Computed values

According to DFT (PBEsol), the point defect Be_Ge in Hf2Ge (space group I4/mcm) (1 in 8) has a substitution energy of 1.78 eV.
According to r²SCAN+D3(BJ)-ATM, the point defect P_Se (site 3 of 5) in ordered Cd0.6Hg0.4Se (space group Cm) (1 in 15) has a substitution energy of 2.01 eV.
At the HSE06 hybrid DFT level, the point defect Ti_Nb in Ta2NbW5 (space group P-4m2) (1 in 4) shows a substitution energy of 0.25 eV.
At the HSE06 hybrid DFT level, the point defect Sn_In (next to 1 In and 3 S) in ordered In0.75Ga0.25Se0.25S0.75 (space group Pm) (1 in 12) (remark: doubtful: it includes the strain energy of another functional's geometry) shows a substitution energy of 1.63 eV.
At the DFT-LDA level, Cd substituting for Ga (site 1 of 3) in Ga5Al2Sb7 (space group P1) (1 in 10) (remark: doubtful: it includes the strain energy of another functional's geometry) shows a substitution energy of 0.66 eV.
According to MACE-MPA-0 (machine-learned potential), the point defect Mn_Cu in CuAlTe2 (space group I-42d) (1 in 8) has a substitution energy of 0.47 eV.
According to DFT (PBEsol), the point defect Sn_As in La2AsSe (space group I4_1/amd) (1 in 8) has a substitution energy of 1.86 eV.
At the DFT (PBEsol) level, the point defect Ge_Si (9-fold site) in Zr5Si3 (space group Fmmm) (1 in 12) shows a substitution energy of 0.22 eV.
According to DFT (PBEsol), the point defect Li_In in phi-AgIn2 (space group I4/mcm) (1 in 16) has a substitution energy of -0.38 eV.
According to HSE06 hybrid DFT, Mn substituting for Ti in Ti3IrPdIn3 (space group P-6) (1 in 9) (remark: doubtful: the cells may be in different spin or electronic states, so their differences needn't come from the stated change) has a substitution energy of 0.43 eV.
At the r²SCAN+rVV10 level, the point defect Ag_Ge in GeSe2 (space group I-42d) (1 in 10) shows a substitution energy of 2.86 eV.
At the TM level, the point defect Sn_Si (site 1 of 2) in two-layer pseudowollastonite (CaSiO3) (1 in 6) (remark: doubtful: it includes the strain energy of another functional's geometry) shows a substitution energy of 5.27 eV.
At the r2SCAN meta-GGA level, Cl substituting for S (next to 2 Cd and 2 Zn) in Cd3Zn3S2Se4 (space group Pm) (1 in 4) shows a substitution energy of 1.12 eV.
According to r²SCAN+rVV10, the point defect Co_Al in AgCuAl2S4 (space group I-42m) (1 in 8) has a substitution energy of 2.31 eV.
According to MACE-MPA-0+D3(BJ) (machine-learned potential), the point defect Si_Ga in TlGaF6 (space group R-3) (1 in 4) has a substitution energy of -3.48 eV.
At the r2SCAN meta-GGA level, Se substituting for S (site 3 of 3) in Zn6S5Te (space group R3) (1 in 20) shows a substitution energy of 0.34 eV.
According to BEEF-vdW, the point defect Sn_Sb in Sr3BSbO3 (space group P6_3/mmc) (1 in 6) (remark: doubtful: it includes the strain energy of another functional's geometry) has a substitution energy of 2.01 eV.
At the r2SCAN meta-GGA level, the point defect Cd_In in ordered BaIn0.5Ga1.5Ge2 (space group P-4m2) (1 in 4) (remark: doubtful) shows a substitution energy of -0.16 eV.
According to BEEF-vdW, the point defect Ni_Pt (next to 12 Pt) in Pt7Cu (space group Fm-3m) (1 in 28) has a substitution energy of -0.07 eV.
At the BEEF-vdW level, Li substituting for Zn in ZnSn2 (space group Fm-3m) (1 in 8) (remark: doubtful) shows a substitution energy of -0.68 eV.
According to DFT (PBEsol), the point defect Bi_Si in Ca3SiO (space group Imma) (1 in 8) (remark: doubtful) has a substitution energy of -0.79 eV.
At the r²SCAN+SOC level, the point defect Zn_Sn (site 2 of 3) in La4GaSn3 (space group Pmm2) (1 in 12) (remark: doubtful: it includes the strain energy of another functional's geometry) shows a substitution energy of 1.65 eV.
According to r2SCAN meta-GGA, the point defect Br_Te (site 2 of 2) in Sn6S2SeTe3 (space group C2/m) (1 in 9) (remark: doubtful: the cells may differ in a second way, such as a distortion that only some of them made, so their differences needn't come from the stated change) has a substitution energy of -0.31 eV.
According to r2SCAN meta-GGA, the point defect N_C (site 2 of 3) in Zr4Ta2C5 (space group C2/m) (1 in 15) has a substitution energy of -1.48 eV.
According to r²SCAN+D3(BJ), the point defect Si_Al (next to 1 Al and 3 Te) in GaAl2Te3 (space group C2/m) (1 in 12) (remark: doubtful) has a substitution energy of 1.96 eV.
According to r²SCAN+D3(BJ), the point defect In_Zr in SrZrO3 (space group Pnma) (1 in 8) has a substitution energy of 8.04 eV.
At the N12 level, S substituting for O (site 4 of 8) in Ca3LaTi4O12 (space group Pm) (1 in 24) (remark: doubtful: it includes the strain energy of another functional's geometry) shows a substitution energy of 4.45 eV.
At the r2SCAN meta-GGA level, Fe substituting for W in scheelite-type BaWO4 (space group I41/a) (1 in 4) shows a substitution energy of 6.29 eV.
According to DFT (PBEsol), the point defect Sn_Pb in SrPb2Te3 (space group C2/m) (1 in 10) has a substitution energy of 0.24 eV.
According to MS1, the point defect Mg_W in delta-WN (space group P-6m2) (1 in 18) (remark: doubtful: it includes the strain energy of another functional's geometry) has a substitution energy of -3.48 eV.
At the r2SCAN meta-GGA level, the point defect Nb_Hf (12-fold site) in Hf6VAs2 (space group P31m) (1 in 18) shows a substitution energy of -0.09 eV.
According to DFT (PBEsol), the point defect Sn_Mg in ordered Mg0.5Zn0.5La2 (space group P4/mmm) (1 in 4) has a substitution energy of -1.34 eV.